Computed values

compound; symmetry; method; a [Å]
PdIrHfSc; F-43m; DFT (r2SCAN); 6.537
NbZr3O; Pm-3m; DFT (r2SCAN); 4.487